Calculated properties

[GGA-PBEsol] MnPtGe [P-6m2]: elastic constant C12 = 215.8 GPa, elastic constant C13 = 73.68 GPa, elastic constant C33 = 217.1 GPa, elastic constant C44 = 46.63 GPa, largest spin moment on one atom = 3.534 μB, Poisson's ratio (Hill average) = 0.390